Ta3W4Mo (P4/mmm), (110) surface, 9.0 Å film by r²SCAN+SOC (remark: doubtful: it includes the strain energy of another functional's geometry) → surface energy 3.20 J/m2
MnTi$_2$CrZr$_2$ (No. 63) by PET-OMat-S (machine-learned potential) → volume 16.7 Å³/atom
Al5Ga3P4As4 (Cm) by GFN1-xTB (tight binding) → shear modulus (Hill average) 23.30 GPa, Young's modulus (Hill average) 60.37 GPa, highest zone-centre vibration of the computed cell 389.5 cm⁻¹, Poisson's ratio (Hill average) 0.295, Vickers hardness (empirical estimate) 3.519 GPa, longitudinal speed of sound in a polycrystal 4.859 km/s
Zr$_5$P$_2$Se$_4$ (No. 12), neutral selenium monovacancy (3-fold site), pure-element reservoirs, 33-atom supercell by r²SCAN+D3(BJ) → formation energy 3.19 eV